{"formula": "rhombohedral SbGaN2", "sg": "R-3m", "xc": "r2SCAN-L", "calculated band gap [eV]": 0.00}
{"formula": "tetragonal NiAgIr6", "sg": "P4/mmm", "case": "in the unit cell of PtAgIr6", "xc": "r²SCAN", "polycrystalline shear wave velocity [km/s]": 2.494, "elastic-constant Debye temperature T_D [K]": 339.0}